Calculated properties

We ran RPBE//rev-vdW-DF2 on the reaction HBr* → Br* + H* on Mo/Si-terminated tetragonal MoSi2(110) (remark: not checked against measurements) and found that its ΔE of reaction with adsorbates at infinite separation is -1.19 eV.
We ran r2SCAN on HSE06 geometries on a F atom occupying an O lattice site neighboring an Y atom occupying a Zr lattice site (FO–YZr) in monoclinic zirconium(IV) oxide (No. 14) (charge +1, spin 1/2, on the O site with 3 Zr at a mean 2.09 Å, about C1 symmetry, nucleus: Zr with 7 O at 2.06 to 2.27 Å, 4.3 Å from the atom with the most spin) (remark: the isotropic part lacks core polarization; in a test radical the isotropic part was over 25% off the all-electron value) and found that its Zr-91 spin-dipolar hyperfine constant A_dip (A∥ = A_iso + 2A_dip) is -0.53 MHz.
When the reaction AlH3(N(CH3)3)* → AlH3* + N(CH3)3* on Al-terminated RuAl(100) precovered with 2.5 Me-amd per nm² (1.61 nm² cell, Me-amd: N,N'-dimethylacetamidinate) is calculated with optB88-vdW//rev-vdW-DF2 (remark: the same calculation in rev-vdW-DF2 missed its lab check on clean surfaces' barriers; any barrier to entering the layer is left out; only an estimate, as no saddle converged), the saddle-point energy with respect to the gaseous reactant is -1.24 eV.
We ran rev-vdW-DF2 on the reaction Ru(chd)(CO)3* → Ru(cyclo[CH2CHCHCHCHCH])(CO)3* + H* on Ru(10-15) precovered with 5.9 NH per nm² (1.69 nm² cell, chd: 1,3-cyclohexadiene) (remark: this method missed its lab check on clean surfaces' barriers; the layer rearranges into a higher form than its reference, and a lower one may exist; the search may have missed a lower arrangement of the layer; the clean surface was searched harder than the layer; DFT didn't follow the whole path; it binds differently on the clean surface) and found that its ΔETS relative to the clean surface (gas-phase reference for both) is 1.87 eV.
We ran RPBE//r2SCAN+rVV10 on the reaction O-H* + AlBr3 → O-AlBr2* + HBr (first ligand exchange) on hydroxylated monoclinic HfO2(-111), with 2.3 terminal OH and 2.3 bridging OH per nm² (1.31 nm² cell) (remark: not checked against measurements; other bonds change too) and found that its reaction energy from separated reactants to separated products is -0.75 eV.
When the reaction Ni(CH2CHCH2)(Cp)* → Ni(CH2CHCH)(Cp)* + H* on Ni/Si-terminated NiSi(111) precovered with 4.3 I per nm² (1.16 nm² cell) is calculated with harmonic transition-state theory on RPBE//rev-vdW-DF2 (remark: the layer rearranges into a higher form than its reference, and a lower one may exist; any barrier to entering the layer is left out; may be too fast, as any rise to the separated fragments isn't counted), the log10 of the reactive sticking probability at 300 °C, assuming no blocking by the layer is -20.2.
We ran harmonic transition-state theory on RPBE//rev-vdW-DF2 on the reaction Co(Me-amd)2* → Co(Me-amd)* + Me-amd* on Co/Si-terminated CoSi(100) precovered with 14.1 Si per nm² (1.56 nm² cell, Me-amd: N,N'-dimethylacetamidinate) (remark: the barrier may be far too high, as the path may not begin at the reactant's lowest pose; the surface itself rearranges; the saddle is mainly another motion than the bond's breaking; may be too fast, as any rise to the separated fragments isn't counted; DFT didn't follow the whole path) and found that its log10 γ at 300 °C, γ = reaction probability per gas-surface collision is -10.3.
When molecular N2 trapped interstitially in an amorphous In/Ga/Zn oxide, In:Ga:Zn = 4:1:1 is calculated with HSE06 (relaxed in HSE06) (remark: a learned potential made the glass; not checked against measurements; a lower hop is often missed; one hop doesn't show how mobile it is), the spread (1σ) over sites adjacent to voids in the lowest barrier for an elementary N2 diffusion step at charge 0 is 0.70 eV.
We ran r2SCAN+rVV10 on the reaction Al-N + NH3 → Al-NH2 + H-N of one molecule with one Al-N bond in vitreous Al3O3N (at one 1.88 Å bond picked for a low transition state and for a low product, with the attacked Al bonded to 4 O and 1 N, and the leaving N to 4 Al at angles of 89°, 109° and 110° to the bond, at the transition state) (remark: a learned potential made the glass; other bonds change too; the attacked bond doesn't fully break) and found that its imaginary wavenumber ν̃‡ with the spectator glass atoms fixed is 1210 cm^-1, its distance between the attacked Al and the leaving N is 1.94 Å, its Al–N_mol distance at the attacked Al is 2.45 Å, its distance between the N of the molecule and the transferred H is 1.32 Å and its distance of the transferred hydrogen atom from the leaving nitrogen atom is 1.38 Å.
When a Cd atom occupying a Ga lattice site neighboring a vacant P site (CdGa–VP) in zinc-blende gallium monophosphide (charge +1, spin 1/2, about Cs symmetry, nucleus: Cd with 3 P at 2.49 Å, part of the defect, 3.96 Å from the atom with the most spin) is calculated with PBEsol on HSE06 geometries (remark: this charge is never the stable one), the net unpaired spin inside the atomic Voronoi polyhedron is 0.123 electrons.
When dissolved Pd in RuTi (Pm-3m) (rich limits set by the pure elements or spontaneous vacancies, ignoring other compounds) is calculated with PBEsol on r2SCAN geometries (remark: the same calculation in r2SCAN missed its lab check; may not be converged with the cell's size; this route is in doubt), the Ru-rich equilibrium activation enthalpy of diffusion via V_Ti, with its most stable site as the zero of energy is 5.22 eV and the equilibrium activation energy for diffusion by the Ti vacancy mechanism, relative to its most stable site (Ti-rich limit) is 9.66 eV.
When an O atom (bonded to 1 In and 3 Ga; to 1 In and 2 Ga without the defect; 3.19 Å from the defect) at interstitial H (charge -1; as a hydroxyl; nearest metals Ga at 2.4 Å, Ga at 2.7 Å, In at 2.7 Å, Ga at 2.8 Å and In at 3.2 Å) in amorphous In-Ga oxide (In:Ga = 1:5) is calculated with DFT (r2SCAN) (remark: not checked against measurements; a learned potential made the glass; it may ionize in a larger cell; metals trap two of the electrons, and in HSE06 such forms are almost never as stable as charge +1; without the cell's charged background, about 0.2 eV higher per unit of positive charge; with the core hole its sign may differ), the initial-state contribution to the O 1s binding energy shift from the average over O atoms in the defect-free film is -0.19 eV and the initial-state O 1s core-level binding energy shift relative to the same atom in the defect-free structure is -0.50 eV.
When the ligand-exchange pathway from RuOF4 + Al(CH3)2Cl to RuOClF3 + Al(CH3)2F in the gas phase is calculated with transition-state theory with Eckart tunneling on ωB97M-V//ωB97X-D3(BJ) (remark: not checked against measurements; overstated, as the saddle lies below the reactants), the log₁₀[k∞(100 °C)/(cm³ molec⁻¹ s⁻¹)] is -10.2, the log₁₀[k∞(200 °C)/(cm³ molec⁻¹ s⁻¹)] is -11.1, the log₁₀[k∞(300 °C)/(cm³ molec⁻¹ s⁻¹)] is -11.7 and the log₁₀[k∞(400 °C)/(cm³ molec⁻¹ s⁻¹)] is -12.1.
We ran r2SCAN on rescaled PBEsol geometries on a free-standing 1.19 nm thick (0001) film of hexagonal cobalt metal (No. 194) (slab of 6 atomic layers, ordered O adlayer (9.6 atoms/nm²) on the top surface) and found that its largest local magnetic moment on any atom is 1.95 Bohr magnetons, its minimum local magnetic moment (negative if antiparallel to the largest) is 0.09 Bohr magnetons and its net magnetic moment per 13-atom cell (sum of atomic moments) is 21.76 Bohr magnetons.
We ran hybrid DFT (HSE06) on an Au atom occupying a Hf lattice site (AuHf) in 1T-hafnium(IV) sulfide (remark: this charge state isn't settled) and found that its nearest-neighbour distance dNN of Au (neighbour: S), charge -3 is 2.31 Å and its gold displacement from the lattice site in the -3 charge state is 1.44 Å.
We ran optB86b-vdW on a heterobilayer of PtSSe over SnS2, stacked AbC AcB, with atomic planes S, Pt, Se from the bottom up in the upper layer (bottom-up stacking notation, uppercase anions, strained into a commensurate 1×1 cell) (remark: not checked against measurements) and found that its potential step ΔV (upper minus lower vacuum) is 702.4 mV, its in-plane rigid-layer mode frequency is 16.8 cm^-1 and its wavenumber of the rigid-layer breathing mode is 31.0 cm^-1.
When a La atom occupying a Hf lattice site neighboring the H interstitial (La(Hf)–H(i)) in hafnium zirconate (No. 7) (polar orthorhombic phase, Hf and Zr in alternate (001) planes, charge +1, spin 1/2, about C1 symmetry, nucleus: O with 2 Hf at 2.04 to 2.14 Å and 1 Zr at 2.15 Å, 4.55 Å from the atom with the most spin) is calculated with hybrid DFT (HSE06) (remark: a lower, rearranged state exists), the principal component of A(¹⁷O) with the smallest absolute value is 0.29 MHz, the oxygen-17 hyperfine interaction tensor eigenvalue with the middle absolute value is 0.38 MHz, the oxygen-17 hyperfine interaction tensor eigenvalue farthest from zero is -10.4 MHz and the A_iso^core(¹⁷O) is 2.92 MHz.
When the nearest metal to an H on metal at interstitial H (charge -1) in a-In–Ga–Zn–O with cation ratio In:Ga:Zn = 1:3:2 is calculated with r2SCAN ΔSCF (remark: not checked against measurements; a learned potential made the glass; without the cell's charged background, about 0.2 eV higher per unit of positive charge; some sites include a lasting rearrangement of the glass; most sites probably have a lower form), the In 3d BE shift vs. the defect-free film's In mean (lowest of 5 In sites) is -0.56 eV and the In 3d core-level shift (CLS) from the mean In 3d BE of the defect-free film, maximum across the 5 sites that are In is 0.19 eV.
When Rh(Me-amd)(CO)2 adsorbed on Rh(111) precovered with 10.2 O per nm² (1.57 nm² cell, Me-amd: N,N'-dimethylacetamidinate) is calculated with rev-vdW-DF2 (remark: this method missed its lab check on clean surfaces; a ligand is bound by another atom than usual), the coverage-induced change in adsorption energy from the clean surface (positive if weaker) is 1.76 eV.
We ran DD-r2SCAN on a Be atom occupying a Ga lattice site neighboring a Hf atom occupying a Ga lattice site (BeGa–HfGa) in monoclinic gallium sesquioxide (lowest formation energy configuration for each q) (remark: not checked against measurements) and found that its lowest eigenvalue of the elastic dipole tensor in charge state 0 (positive for lattice expansion) is -2.2 eV, its middle principal value of the elastic dipole tensor Pij at q = 0 (positive = expands the crystal) is -0.6 eV and its maximum eigenvalue of the elastic dipole tensor Pij for q = 0 (positive = expansive) is 0.2 eV.
We ran r2SCAN+rVV10 on hexafluorobutadiene adsorbed on fluorinated rutile TiO2(110), with 5.2 terminal F and 5.2 bridging F per nm² (intact molecule, surface coverage 0.87 nm^-2) (remark: not checked against measurements; the gap nearly closes, so it's sensitive to the cell and method; depends on the slab's thickness; the surface is metastable, as it has a lower form) and found that its adsorption energy, negative when adsorption is favourable is -0.55 eV.
When the band of the C-Si stretch of SiH2 bonded to C and Cl (mixed with the Si-C stretch of C bonded to four Si; one mode per cell) at the reacting site after the step SiH2Cl2(g) → SiH2Cl* + Cl* (at the two atoms of one dimer (bare Si and bare C)) on otherwise hydrogen-saturated 2×1 silicon (001) surface (computational cell 2.4 nm² in area) is calculated with r2SCAN+rVV10 (remark: the product may have lower forms), the harmonic normal-mode frequency is 779 cm^-1 and the harmonic frequency of the deuterated isotopologue (D replacing H) is 784 cm^-1.
When the Au interstitial (Au(i)) in rutile germanium(IV) oxide is calculated with DD-RSH-CAM, the nearest-neighbour distance dNN of Au (neighbour: O), charge +5 is 1.89 Å, the nearest-neighbour distance dNN of Au (neighbour: O), charge +4 is 1.88 Å, the nearest-neighbour distance dNN of Au (neighbour: O), charge +3 is 1.87 Å, the nearest-neighbour distance dNN of Au (neighbour: O), charge +2 is 1.92 Å and the nearest-neighbour distance dNN of Au (neighbour: O), charge +1 is 1.96 Å.
We ran DFT (r2SCAN) on gallium in place of an ruthenium atom in amorphous Ru72B28 (site-averaged) (remark: a learned potential made the glass) and found that its Bader charge of Ga is 0.58 e, its QTAIM atomic volume of Ga is 10.6 Å³, its Ga magnetic moment is 0 Bohr magnetons and its dNN of Ga is 2.31 Å.